Computed values

monoclinic HfO2 (space group P21/c), C on O's site next to S on O's site, charge +1, spin 1/2, on the O site with 3 Hf at a mean 2.08 Å and the O site with 3 Hf at a mean 2.08 Å, about C1 symmetry, nucleus: Hf with 6 O at 2.03 to 2.27 Å, 1 C at 2.25 Å and 1 S at 3.22 Å, 2.25 Å from the atom with the most spin | HSE06 (remark: the isotropic part lacks core polarization) | principal component of A(¹⁷⁷Hf) with the smallest absolute value: 14.3 MHz | ¹⁷⁷Hf principal hyperfine coupling constant (middle by magnitude): 15.5 MHz | largest-magnitude principal value of the ¹⁷⁷Hf hyperfine tensor: 24.3 MHz